InGe₂I₄Cl (space group Fmm2, no. 42) by HSE06 -> theoretical least direct gap 1.68 eV
CsTl2GaF6 (space group P21/c) by HSE06 -> theoretical least direct gap 5.75 eV, density 5.93 g/cm³, energy above competing phases 18 meV/atom